compound, space group, system, functional, remark, smallest first-neighbour distance of rubidium [angstrom]
RbGeBrI2, "Cm, #8", +1.2% [001] uniaxial strain, PBEsol, doubtful, 3.742